Computed values

| Compound | Symmetry | Theory | Remark | Calculated gap between filled and empty bands at the mesh's k-points, which can be wider than the band gap (0 if under 0.1 eV) [eV] |
|---|---|---|---|---|
| Al4NiEr | Cmcm | DFT (PBE) | 4f levels left out | 0.00 |